Calculated properties

At the r²SCAN level, an O atom (bonded to 1 In and 2 Ga at 1.83 to 2.15 Å) in amorphous In-Ga oxide (In:Ga = 1:5) (defect-free, quenched sample 6) (remark: such values missed their lab check; a learned potential made the glass) shows a ¹⁷O C_Q of 5.25 MHz and a η_Q of 0.50.
At the r²SCAN level, an O atom (bonded to 3 Ga at 1.80 to 1.98 Å) in non-crystalline In-Ga oxide of metal composition In:Ga = 1:2 (defect-free, quenched sample 4) (remark: such values missed their lab check; a learned potential made the glass) shows a ¹⁷O C_Q of 4.63 MHz and a η_Q of 0.89.
At the r²SCAN level, an O atom (bonded to 4 Zn at 1.93 to 2.08 Å) in non-crystalline Ga-Zn oxide of metal composition Ga:Zn = 1:5 (defect-free, quenched sample 6) (remark: such values missed their lab check; a learned potential made the glass) shows a ¹⁷O C_Q of -1.98 MHz and a η_Q of 0.35.
At the HSE06 on r²SCAN geometries level, an O atom (bonded to 1 In, 1 Ga and 1 Zn; 3.98 Å from the defect) at an O vacancy (charge +2; the missing O was bonded to 3 In and 1 Zn; nearest metals In at 2.0 Å, Zn at 2.2 Å, In at 2.2 Å, In at 2.9 Å and Zn at 3.1 Å) in amorphous In-Ga-Zn oxide (In:Ga:Zn = 10:1:1) (remark: such values missed their lab check; a learned potential made the glass; includes a lasting rearrangement of the glass) shows a ¹⁷O C_Q of 4.80 MHz.
At the HSE06 on r²SCAN geometries level, an O atom (bonded to 3 Ga; 3.86 Å from the defect) at interstitial H (charge -1; as H on metal; nearest metals Zn at 1.6 Å, Ga at 1.9 Å, Ga at 2.7 Å, Zn at 2.7 Å and Zn at 3.6 Å) in non-crystalline In–Ga–Zn oxide with [In]:[Ga]:[Zn] = 1:3:2 (remark: such values missed their lab check; a learned potential made the glass; usually not the lowest form at this charge) shows a ¹⁷O C_Q of 5.64 MHz.
According to r²SCAN, an O atom (bonded to 3 In and 1 Zn at 1.94 to 2.55 Å) in non-crystalline In-Zn oxide of metal composition In:Zn = 1:1 (defect-free, quenched sample 5) (remark: such values missed their lab check; a learned potential made the glass) has a ¹⁷O C_Q of -1.37 MHz and a η_Q of 0.81.
At the LAK on r²SCAN geometries level, an O atom (bonded to 3 Ga; 2.78 Å from the defect) at an O vacancy with one H 2.2 Å away (charge -1; as H on metal; the missing O was bonded to 2 Ga and 1 Zn; the metals nearest to the vacant site are Ga at 1.6 Å, Ga at 1.7 Å, Zn at 2.4 Å, Ga at 3.0 Å and Ga at 3.1 Å) in non-crystalline Ga-Zn oxide of metal composition Ga:Zn = 5:1 (remark: such values missed their lab check; a learned potential made the glass; metals trap two of the electrons) shows a ¹⁷O C_Q of 5.65 MHz.
At the r²SCAN level, an O atom (bonded to 2 In and 1 Zn; 2.68 Å from the defect) at an O vacancy (charge 0; the missing O was bonded to 2 In and 1 Ga; nearest metals In at 1.5 Å, Ga at 1.7 Å, Zn at 2.5 Å, In at 2.7 Å and Ga at 3.0 Å) in low-density amorphous InGaZnO4 (4.75 g/cm³) (remark: such values missed their lab check; a learned potential made the glass; includes a lasting rearrangement of the glass) shows a ¹⁷O C_Q of 4.67 MHz and a η_Q of 0.34.
According to HSE06 on r²SCAN geometries, an O atom (bonded to 1 In and 3 Zn; 3.36 Å from the defect) at interstitial H (charge +1; as a hydroxyl; nearest metals Zn at 2.4 Å, Zn at 2.5 Å, Zn at 2.5 Å, Zn at 2.6 Å and In at 2.7 Å) in non-crystalline In-Zn oxide of metal composition In:Zn = 1:5 (remark: such values missed their lab check; a learned potential made the glass) has a ¹⁷O C_Q of 2.33 MHz.
According to HSE06 on r²SCAN geometries, an O atom (bonded to 1 Ga and 2 Zn; 3.32 Å from the defect) at interstitial H (charge +1; as a hydroxyl; nearest metals Zn at 2.4 Å, Ga at 2.4 Å, Ga at 2.6 Å, Zn at 2.6 Å and Ga at 2.8 Å) in non-crystalline Ga-Zn oxide of metal composition Ga:Zn = 2:1 (remark: such values missed their lab check; a learned potential made the glass; includes a lasting rearrangement of the glass) has a ¹⁷O C_Q of 4.98 MHz.
According to r²SCAN, an O atom (bonded to 1 In, 2 Ga and 1 Zn; to 1 In and 2 Ga without the defect; 2.62 Å from the defect) at interstitial H (charge -1; as H on metal; nearest metals Ga at 1.7 Å, Zn at 1.8 Å, Ga at 2.7 Å, Ga at 3.1 Å and In at 3.2 Å) in amorphous In-Ga-Zn oxide (In:Ga:Zn = 2:3:1) (remark: such values missed their lab check; a learned potential made the glass; usually not the lowest form at this charge) has a ¹⁷O C_Q of 4.26 MHz and a η_Q of 0.87.
At the HSE06 on r²SCAN geometries level, an O atom (bonded to 3 Ga at 1.85 to 1.86 Å) in amorphous Ga2O3 (defect-free, quenched sample 7) (remark: such values missed their lab check; a learned potential made the glass) shows a ¹⁷O C_Q of 3.81 MHz.
According to r²SCAN, an O atom (of a hydroxyl; neighbours Zn at 1.95 Å (which has 4 O), In at 2.26 Å (5 O), In at 2.47 Å (7 O); H at 0.972 Å; 0.97 Å from the defect) at interstitial H (charge -1; as a hydroxyl; nearest metals Zn at 2.6 Å, In at 2.8 Å, Ga at 2.8 Å, In at 2.8 Å and Zn at 2.9 Å) in non-crystalline In–Ga–Zn oxide with [In]:[Ga]:[Zn] = 3:1:2 (remark: such values missed their lab check; a learned potential made the glass; it may ionize in a larger cell; metals trap two of the electrons, and in HSE06 such forms are almost never as stable as charge +1) has a ¹⁷O C_Q of -6.83 MHz and a η_Q of 0.11.
At the LAK on r²SCAN geometries level, an O atom (bonded to 2 In and 1 Zn; to 2 In and 2 Zn without the defect; 3.26 Å from the defect) at an O vacancy holding one H (charge -1; as H on metal; the missing O was bonded to 3 In and 2 Zn; nearest metals In at 1.8 Å, Zn at 2.1 Å, In at 2.3 Å, In at 2.8 Å and Zn at 2.9 Å) in non-crystalline In-Zn oxide of metal composition In:Zn = 1:2 (remark: such values missed their lab check; a learned potential made the glass; it may ionize in a larger cell; metals trap two of the electrons, and in HSE06 such forms are almost never as stable as charge +1) shows a ¹⁷O C_Q of 5.05 MHz.
According to HSE06 on r²SCAN geometries, an O atom (bonded to 3 In and 1 Zn at 2.06 to 2.37 Å) in non-crystalline In-Zn oxide of metal composition In:Zn = 2:1 (defect-free, quenched sample 6) (remark: such values missed their lab check; a learned potential made the glass) has a ¹⁷O C_Q of 2.63 MHz.
At the HSE06 on r²SCAN geometries level, an O atom (bonded to 2 In and 1 Ga; 2.99 Å from the defect) at an O vacancy holding one H (charge -1; as H on metal; the missing O was bonded to 4 In; nearest metals In at 2.1 Å, In at 2.2 Å, In at 2.3 Å, In at 2.4 Å and Ga at 2.7 Å) in non-crystalline In-Ga oxide of metal composition In:Ga = 2:1 (remark: such values missed their lab check; a learned potential made the glass; it may ionize in a larger cell; metals trap two of the electrons, and in HSE06 such forms are almost never as stable as charge +1) shows a ¹⁷O C_Q of 4.79 MHz.
At the r²SCAN level, an O atom (bonded to 3 Zn at 1.87 to 1.92 Å) in non-crystalline In–Ga–Zn oxide with [In]:[Ga]:[Zn] = 1:3:6 (defect-free, quenched sample 7) (remark: such values missed their lab check; a learned potential made the glass; the sign means little, as η is near 1) shows a ¹⁷O C_Q of -2.09 MHz and a η_Q of 0.95.
At the LAK on r²SCAN geometries level, an O atom (bonded to 2 Ga and 1 Zn; 3.54 Å from the defect) at interstitial H (charge -1; as a hydroxyl; nearest metals Zn at 2.4 Å, Zn at 2.4 Å, Zn at 2.7 Å, Zn at 2.9 Å and Ga at 3.3 Å) in amorphous Ga-Zn oxide (Ga:Zn = 1:2) (remark: such values missed their lab check; a learned potential made the glass; metals trap two of the electrons, and in HSE06 such forms are almost never as stable as charge +1; includes a lasting rearrangement of the glass) shows a ¹⁷O C_Q of 5.08 MHz.
At the LAK on r²SCAN geometries level, an O atom (bonded to 1 In and 2 Ga; 3.98 Å from the defect) at interstitial H (charge +1; as a hydroxyl; nearest metals In at 2.4 Å, Ga at 2.4 Å, Ga at 2.5 Å, In at 2.6 Å and In at 3.8 Å) in non-crystalline In-Ga oxide of metal composition In:Ga = 1:1 (remark: such values missed their lab check; a learned potential made the glass) shows a ¹⁷O C_Q of 4.82 MHz.
At the r²SCAN level, an O atom (bonded to 1 In and 2 Ga at 1.87 to 2.02 Å) in non-crystalline In–Ga–Zn oxide with [In]:[Ga]:[Zn] = 1:4:1 (defect-free, quenched sample 6) (remark: such values missed their lab check; a learned potential made the glass) shows a ¹⁷O C_Q of 6.26 MHz and a η_Q of 0.47.
According to r²SCAN, an O atom (bonded to 1 In and 2 Zn; 3.76 Å from the defect) at an O vacancy holding one H (charge +1; as H on metal; the missing O was bonded to 3 In and 1 Zn; nearest metals In at 2.2 Å, In at 2.3 Å, Zn at 2.5 Å, In at 2.6 Å and Ga at 3.3 Å) in non-crystalline In–Ga–Zn oxide with [In]:[Ga]:[Zn] = 4:1:1 (remark: such values missed their lab check; a learned potential made the glass) has a ¹⁷O C_Q of 4.75 MHz and a η_Q of 0.23.
According to LAK on r²SCAN geometries, an O atom (bonded to 2 In, 1 Ga and 1 Zn; 2.52 Å from the defect) at interstitial H (charge -1; as H on metal; nearest metals Ga at 1.7 Å, In at 1.8 Å, Zn at 3.0 Å, In at 3.0 Å and Zn at 3.1 Å) in non-crystalline In–Ga–Zn oxide with [In]:[Ga]:[Zn] = 2:1:2 (remark: such values missed their lab check; a learned potential made the glass; usually not the lowest form at this charge; includes a lasting rearrangement of the glass) has a ¹⁷O C_Q of 1.83 MHz.
According to HSE06 on r²SCAN geometries, an O atom (bonded to 4 In; 3.61 Å from the defect) at an O vacancy holding two H (charge +2; as one H on metal and a hydroxyl; the missing O was bonded to 2 In and 1 Zn; nearest metals Zn at 1.9 Å, In at 2.3 Å, In at 2.5 Å, Zn at 2.7 Å and In at 3.4 Å) in non-crystalline In-Zn oxide of metal composition In:Zn = 5:1 (remark: such values missed their lab check; a learned potential made the glass) has a ¹⁷O C_Q of -2.94 MHz.
According to r²SCAN, an O atom (bonded to 1 In, 1 Ga and 2 Zn; 2.54 Å from the defect) at an O vacancy (charge +2; the missing O was bonded to 2 In and 2 Zn; nearest metals In at 2.2 Å, Zn at 2.5 Å, Zn at 2.5 Å, Zn at 2.9 Å and Zn at 3.2 Å) in amorphous In-Ga-Zn oxide (In:Ga:Zn = 5:1:6) (remark: such values missed their lab check; a learned potential made the glass; includes a lasting rearrangement of the glass) has a ¹⁷O C_Q of -2.94 MHz and a η_Q of 0.81.
According to LAK on r²SCAN geometries, an O atom (neighbours Zn at 2.01 Å (which has 4 O), In at 2.15 Å (6 O), In at 2.16 Å (6 O), In at 2.18 Å (5 O); 2.27 Å from the defect) at an O vacancy holding one H (charge +1; as H on metal; the missing O was bonded to 3 In and 1 Zn; nearest metals In at 2.0 Å, Zn at 2.0 Å, In at 2.3 Å, In at 2.4 Å and Ga at 3.2 Å) in amorphous In-Ga-Zn oxide (In:Ga:Zn = 2:1:1) (remark: such values missed their lab check; a learned potential made the glass) has a ¹⁷O C_Q of -2.49 MHz and a η_Q of 0.11.
According to r²SCAN, an O atom (bonded to 4 In at 2.15 to 2.30 Å) in non-crystalline In–Ga–Zn oxide with [In]:[Ga]:[Zn] = 3:2:1 (defect-free, quenched sample 7) (remark: such values missed their lab check; a learned potential made the glass) has a ¹⁷O C_Q of -2.41 MHz and a η_Q of 0.54.
At the LAK on r²SCAN geometries level, an O atom (bonded to 1 In and 4 Zn; to 1 In and 3 Zn without the defect; 2.89 Å from the defect) at interstitial H (charge -1; as H on metal; nearest metals Zn at 1.6 Å, In at 2.0 Å, Zn at 2.7 Å, Zn at 2.8 Å and Zn at 3.1 Å) in non-crystalline In–Ga–Zn oxide with [In]:[Ga]:[Zn] = 4:2:3 (remark: such values missed their lab check; a learned potential made the glass; usually not the lowest form at this charge; includes a lasting rearrangement of the glass) shows a ¹⁷O C_Q of 0.97 MHz.
At the LAK on r²SCAN geometries level, an O atom (bonded to 3 In and 1 Zn; to 4 In and 1 Zn without the defect; 3.33 Å from the defect) at an O vacancy holding two H (charge +2; as one H on metal and a hydroxyl; the missing O was bonded to 2 In and 2 Zn; nearest metals In at 1.9 Å, Zn at 2.1 Å, Zn at 2.2 Å, In at 2.6 Å and Zn at 3.7 Å) in non-crystalline In–Ga–Zn oxide with [In]:[Ga]:[Zn] = 5:1:3 (remark: such values missed their lab check; a learned potential made the glass) shows a ¹⁷O C_Q of 2.84 MHz.
According to HSE06 on r²SCAN geometries, an O atom (bonded to 4 Zn; 3.73 Å from the defect) at an O vacancy (charge 0; the missing O was bonded to 1 Ga and 2 Zn; nearest metals Ga at 1.5 Å, Zn at 1.7 Å, Zn at 2.2 Å, Zn at 3.1 Å and Zn at 3.2 Å) in non-crystalline In–Ga–Zn oxide with [In]:[Ga]:[Zn] = 1:1:4 (remark: such values missed their lab check; a learned potential made the glass) has a ¹⁷O C_Q of -2.35 MHz.
According to r²SCAN, an O atom (bonded to 1 In, 1 Ga and 2 Zn; to 1 In, 1 Ga and 1 Zn without the defect; 2.69 Å from the defect) at interstitial H (charge -1; as a hydroxyl; nearest metals Ga at 2.3 Å, Zn at 2.6 Å, Ga at 2.6 Å, In at 2.8 Å and In at 2.8 Å) in amorphous In-Ga-Zn oxide (In:Ga:Zn = 2:1:3) (remark: such values missed their lab check; a learned potential made the glass; metals trap two of the electrons, and in HSE06 such forms are almost never as stable as charge +1; includes a lasting rearrangement of the glass; the sign means little, as η is near 1) has a ¹⁷O C_Q of 2.57 MHz and a η_Q of 0.98.
According to r²SCAN, an O atom (bonded to 2 In and 1 Ga; 2.49 Å from the defect) at interstitial H (charge -1; as H on metal; nearest metals Zn at 1.6 Å, Ga at 1.8 Å, In at 3.1 Å, In at 3.3 Å and In at 3.3 Å) in non-crystalline In–Ga–Zn oxide with [In]:[Ga]:[Zn] = 3:1:1 (remark: such values missed their lab check; a learned potential made the glass; usually not the lowest form at this charge) has a ¹⁷O C_Q of 6.17 MHz and a η_Q of 0.52.
According to HSE06 on r²SCAN geometries, an O atom (bonded to 1 In, 1 Ga and 1 Zn at 1.90 to 2.10 Å) in non-crystalline In–Ga–Zn oxide with [In]:[Ga]:[Zn] = 1:2:1 (defect-free, quenched sample 5) (remark: such values missed their lab check; a learned potential made the glass) has a ¹⁷O C_Q of 4.73 MHz.